gas-phase dissociation Zr(NMe2)⁺ (rearranged) → Zr⁺ + NMe2 by ωB97M-V//ωB97X-D3(BJ) (remark: not checked against measurements; an atom's spin-orbit lowering may be too small) → D(0 K) 4.24 eV
a single Mo adatom at a close-packed step, with Ta in every second site of its edge, of Mo(110) by DFT (PBEsol) (remark: the same calculation in r2SCAN+rVV10 missed its lab check on barriers; the added element's arrangement is assumed) → activation energy for adatom hopping on the upper terrace 0.720 eV, energy barrier for hops parallel to the step, at its lower edge 0.689 eV, hopping barrier for interlayer transport down the step, measured from the upper-edge site 2.177 eV, Ehrlich–Schwoebel barrier for hopping (step-descent saddle energy minus terrace saddle energy) 1.695 eV, step-down diffusion barrier via atomic exchange, relative to the upper-edge site 0.725 eV, Ehrlich–Schwoebel barrier for exchange (step-descent saddle energy minus terrace saddle energy) 0.242 eV
pristine Pt(111), tetrakis(dimethylamido)molybdenum adsorbed, cell footprint 1.07 nm² by rev-vdW-DF2//r2SCAN+rVV10 (remark: this method missed its lab check on desorption; its electronic state is in doubt) → adsorption energy for molecular (undissociated) adsorption, negative if favorable -3.52 eV
silyl-transfer reaction TiCl₄ + Si₂H₆ → Ti(SiH₃)Cl₃ + SiH₃Cl in the gas phase by PBE0-D3(BJ)//ωB97X-D3(BJ) (remark: not checked against measurements) → enthalpic barrier at 298 K from infinitely separated reactants along the singlet reaction path 156.2 kJ/mol
amorphous gallium zinc oxide with an atomic Ga:Zn ratio of 5:1, O atom (bonded to 3 Ga; 2.98 Å from the defect) at an O vacancy holding one H (charge +1; as H on metal; the missing O was bonded to 3 Ga; nearest metals Ga at 1.8 Å, Ga at 2.2 Å, Ga at 2.4 Å, Ga at 3.3 Å and Ga at 3.5 Å) by HSE06 on r2SCAN geometries (remark: such values missed their lab check; a learned potential made the glass) → ¹⁷O NMR quadrupolar coupling parameter C_Q 6.14 MHz
amorphous gallium zinc oxide with an atomic Ga:Zn ratio of 1:1, Zn atom (neighbours O at 1.91, 1.99 and 2.06 Å; nearest metal Zn at 2.87 Å; 1.91 Å from the defect) at an O vacancy (charge +1; the missing O was bonded to 4 Zn; nearest metals Zn at 1.9 Å, Zn at 1.9 Å, Zn at 2.1 Å, Zn at 2.8 Å and Ga at 3.3 Å) by LAK on r2SCAN geometries (remark: a learned potential made the glass; this form is never the stable one in HSE06) → site-projected s spin magnetisation (PAW sphere) 0.041 electrons, np↑ − np↓ within the atomic PAW sphere 0.032 electrons, d-projected spin population within the atomic PAW sphere 0.012 electrons
amorphous InGaZnO4 of low density (4.75 g/cm³), O atom (bonded to 2 In and 1 Ga; 2.96 Å from the defect) at an O vacancy (charge 0; the missing O was bonded to 1 In, 1 Ga and 1 Zn; nearest metals In at 1.7 Å, Ga at 1.7 Å, Zn at 2.4 Å, Ga at 3.0 Å and Zn at 3.7 Å) by r2SCAN meta-GGA (remark: such values missed their lab check; a learned potential made the glass) → ¹⁷O NMR quadrupolar coupling parameter C_Q 4.83 MHz, quadrupolar asymmetry 0.53
gaseous ZnCl(OCH2CF3), name: chloro(2,2,2-trifluoroethoxo)zinc by binary-encounter-Bethe (BEB) theory on Hartree-Fock orbitals with an ωB97M-V threshold (remark: not checked against measurements) → total ionization cross section at an incident electron energy of 12 eV 0.121 Å², total ionization cross section at an incident electron energy of 15 eV 0.959 Å², total ionization cross section at an incident electron energy of 20 eV 2.85 Å², total ionization cross section at an incident electron energy of 30 eV 6.62 Å², total ionization cross section at an incident electron energy of 50 eV 10.7 Å², total ionization cross section at an incident electron energy of 70 eV 12.3 Å²
Σ41 (338)[1-10] symmetric tilt grain boundary in bcc W by RPBE (remark: not checked against measurements) → ideal work of separation 4.74 J/m2
HexSH adsorbed on hydroxylated monoclinic HfO2(-111), with 2.3 terminal OH and 2.3 bridging OH per nm², molecularly adsorbed at 0.76 per nm² by r2SCAN+rVV10 → adsorbate net charge from Bader analysis 0.05 e, shift in the local vacuum level above the surface upon adsorption -0.46 eV
cyclo[CH(SiCl2)CHCHCHCH] adsorbed on Ni/Si-terminated NiSi(111) by rev-vdW-DF2 → q_ads (Bader) -2.11 e, work function change upon adsorption at one adsorbate per 1.16 nm² -0.38 eV, wavenumber of the stiffest harmonic adsorbate mode 3012 cm-1
2H-WSe₂, niobium replacing tungsten, 2H polytype, at the measured lattice, charge -1, atom: W with 6 Se at 2.52 to 2.53 Å, 3.3 Å from the defect by HSE06 ΔSCF on r2SCAN geometries (remark: such values missed their lab check, which had only other elements) → W 4f core-level shift relative to the perfect crystal -0.46 eV
Zn at the coincidence interface between Ru(0001) and bcc Ta(110), 0.76 nm² of interface per solute atom, supercell with 6:5 surface cells, rotation angle 19.5°, in-plane strains in Ta of 0.2% and -1.8% by r2SCAN meta-GGA (remark: not checked against measurements; an idealized interface, with no sites tried inside the Ta; the conductor would break within itself first) → solute free-surface segregation energy, Ru fracture surface vs bulk Ru substitutional site (negative if favourable) -1.33 eV
GaAs (gallium arsenide) in F4̄3m, interstitial Li at the intrinsic stacking fault on (111), in the q = +1 charge state by r2SCAN (VASP) (remark: not checked against measurements; a relaxation didn't converge; uncertain by about 0.005 eV from the potential step across the fault) → minimum segregation energy over sites in the planar fault, for the side of the polar fault on which the defect has the lower energy, negative if bound to the fault -0.026 eV
diamond cubic Si in Fd-3m, Nb on Si's site, in its lowest form at each charge by HSE06 hybrid DFT → formation energy change ΔE_form of the defect in charge state 0 for a -1.5% hydrostatic change in cell volume 94 meV, formation energy change ΔE_form of the defect in charge state 0 for a +1.5% hydrostatic change in cell volume -92 meV, change in defect formation energy at -2% biaxial strain in the (001) plane, most favorable orientation, charge state 0 38 meV, change in defect formation energy at +2% biaxial strain in the (001) plane, most favorable orientation, charge state 0 -228 meV, ΔE_form (-1% strain, uniaxial stress ∥ [110], q = 0, most stable orientation) 9 meV, ΔE_form (+1% strain, uniaxial stress ∥ [110], q = 0, most stable orientation) -50 meV
non-crystalline Al₂O₃ with 7.2 surface OH groups per square nanometer, reaction C2H5S* + H2 → EtSH + H* at a full inhibitor layer of ethanethiol (bound by EtSH + OH* → C2H5S* + H2O; 4.5 per nm²), cell footprint 1.11 nm², gas pressure set to 10 Pa by transition-state theory on optB88-vdW//r2SCAN+rVV10 (remark: r2SCAN+rVV10 missed its lab check on layers' densities and losses; an approximate top, which may be no true saddle; one patch of a glass that a learned potential made; the slab has a lower form) → log10 of the net rate per site in s⁻¹ at 150 °C, ignoring competing reactions -15.7, log10 of the net rate per site in s⁻¹ at 250 °C, ignoring competing reactions -12.3, log10 of the net rate per site in s⁻¹ at 350 °C, ignoring competing reactions -10.0, log10 of the net rate per site in s⁻¹ at 450 °C, ignoring competing reactions -8.3
H₂O/α-quartz SiO₂(0001), geminal silanol density 9.7 nm⁻², molecularly adsorbed at 0.70 per nm² by r2SCAN+rVV10 → adsorbate net charge from Bader analysis 0.03 e, shift in the local vacuum level above the surface upon adsorption -0.15 eV
interstitial H in amorphous In-Zn-O with an In/Zn atomic ratio of 1/2, 156-atom cell, configuration 5 by HSE06 hybrid DFT (remark: a learned potential made the glass; not checked against measurements; the RPA puts such levels lower in energy) → thermodynamic transition level (+1/-1) below EC (most favorable site per charge state, only hydride configurations at q = -1) -1.18 eV
zinc-blende Ge₀.₅Si₀.₅ in F4̄3m, niobium replacing silicon by HSE06 hybrid DFT (remark: a charge may not be stable) → upper limit of the stable charge-state range 1 e
gas-phase reaction CH3CH2CHCH2 → CH2CHCH2 + CH3 by a collision-limit estimate on ωB97M(2)//PBE0-D3(BJ) with Lindemann falloff (remark: not checked against measurements) → log10 of the upper limit to the rate constant in s⁻¹ at 300 °C in 100 Pa of N₂ -10.7
CoCp2 adsorbed on Co(0001) by r2SCAN+rVV10//rev-vdW-DF2 (remark: the same calculation in rev-vdW-DF2 missed its lab check on binding energies) → G_ads (harmonic), 10 Pa, 200 °C 0.06 eV, G_ads (harmonic), 10 Pa, 300 °C 0.33 eV, G_ads (harmonic), 10 Pa, 400 °C 0.60 eV
adsorbed CHCHCC(C)O on Ir(211) by optB88-vdW//rev-vdW-DF2 (remark: the same calculation in rev-vdW-DF2 missed its lab check) → formation energy w.r.t. CH₄(g) + H₂O(g) + H₂(g) 5.51 eV
first intermediate in the aqueous cleavage of the Si-O bond of SiF3-OSi(NH2)3 (a cluster model of silicon oxynitride) by F⁻, 3 further explicit waters, etchant at 1 mol/L, associative path; at this point: adduct by ωB97M-V/SMD//B3LYP-D4 → Wiberg bond index of the Si–O bond to the leaving group 0.71, IAO net charge q(Si) of the central atom 2.04 e, IAO-derived partial atomic charge on the O being displaced -1.02 e
gas-phase bond fission of BClBr₂ yielding BBr₂ + Cl by B2GP-PLYP-D3(BJ)//ωB97X-D3(BJ) (remark: not checked against measurements) → 0 K bond dissociation energy 4.96 eV
pristine Ru(0001), reaction Ru(EtCp)2 → C14H17Ru* + H* (by C-H scission; Ru(EtCp)2 = bis(ethylcyclopentadienyl)ruthenium) at a full inhibitor layer of benzotriazole (bound by benzotriazole → C6H5N3*; 1.9 per nm²), cell footprint 1.57 nm² by rev-vdW-DF2//r2SCAN+rVV10 (remark: not checked against measurements) → transition-state energy relative to the separated reactants -0.32 eV, activation energy Ea referenced to the adsorbed state 0.63 eV, shift of the transition-state energy by the inhibitor, inhibited less uninhibited surface, each at its best site 1.52 eV, adsorbed-product state energy with respect to the isolated reactants -0.78 eV
gas-phase ligand-exchange TS for MoO₂F₂ + SiH₂Cl₂ → MoO₂ClF + SiH₂ClF, on the singlet potential energy surface by ωB97X-D3(BJ) → d(Si–F) of the forming bond 1.79 Å, Mayer bond order (MBO) of the Si–F bond being formed 0.62
the reaction NiCp2(g) + 3 SiH2I2(g) → NiSi2(s) + SiI2(g) + 5 C2H2(g) + 2 H2(g) + 2 HI(g) + 2 I(g) by ωB97M-V with measured sublimation enthalpies and rev-vdW-DF2's formation energy of the solid (remark: this method missed its lab check) → reaction enthalpy at 298 K 13.45 eV
reaction Al(hfac)I2* → Al(hfac)I* + I* on Al-terminated θ-CuAl2(001), hfac: hexafluoroacetylacetonate by harmonic transition-state theory on RPBE//rev-vdW-DF2 (remark: an adsorbate has partly split; an earlier saddle may be higher) → decadic logarithm of the forward rate coefficient in s⁻¹ at 200 °C 13.0, decadic logarithm of the forward rate coefficient in s⁻¹ at 300 °C 13.0, decadic logarithm of the forward rate coefficient in s⁻¹ at 400 °C 12.9
inward migration of atomic oxygen at the (100) surface of copper, 1.7 O/nm², most stable site at depth ≤ 2.15 Å → most stable site at 2.15–4.3 Å depth by r2SCAN+rVV10 on rescaled rev-vdW-DF2 geometries → overall ΔE‡ (no ZPE correction) 0.34 eV
amorphous indium zinc oxide with an atomic In:Zn ratio of 5:1, O atom (bonded to 4 In; 3.02 Å from the defect) at interstitial H (charge -1; as H on metal; nearest metals In at 2.0 Å, In at 2.0 Å, In at 2.7 Å, In at 3.1 Å and In at 3.2 Å) by r2SCAN meta-GGA (remark: not checked against measurements; a learned potential made the glass; usually not the lowest form at this charge; includes a lasting rearrangement of the glass; without the cell's charged background, about 0.2 eV higher per unit of positive charge; with the core hole its sign may differ) → O 1s binding energy shift in the initial-state approximation, relative to the O mean in the pristine film 0.13 eV, initial-state chemical shift of the O 1s XPS binding energy from the same atom's defect-free value 0.07 eV
reactant complex of the gas-phase oxidative addition Rh(acac)(CO) + H2O → RhH(acac)(OH)(CO), singlet; acac: acetylacetonate by ωB97X-D3(BJ) → O–H separation for the bond that undergoes scission in the reaction 0.97 Å, Mayer bond order for the oxygen–hydrogen bond that undergoes cleavage in the reaction 0.95, separation of the rhodium and oxygen atoms between which the reaction forms a bond 2.14 Å, Mayer bond order of the new Rh–O bond made by the reaction 0.40, separation of the rhodium and hydrogen atoms between which the reaction forms a bond 2.46 Å, Mayer bond order of the new Rh–H bond made by the reaction 0.00
Si₄₄N₆₂H₂₆ model of a-SiN:H with 20% hydrogen content, reaction Si-N + HF → Si-F + H-N of one molecule with one Si-N bond, for one 1.78 Å bond chosen for a low-energy transition state, attacked Si bonded to 4 N, leaving N bonded to 1 H and 2 Si at 112° and 133° to that bond by PBE0-D3(BJ) on r2SCAN+rVV10 geometries (remark: the glass is a bond-switching model) → calculated zone-centre energy gap of the cell prior to the molecule's arrival 5.71 eV, calculated Γ–Γ gap of the periodic cell at the reactant-complex geometry 5.80 eV